Computed values

ZnMnMo3O8 (P6_3mc) was studied in r²SCAN+U, where its shear modulus G equals 60 GPa and its modulus of elasticity equals 162 GPa.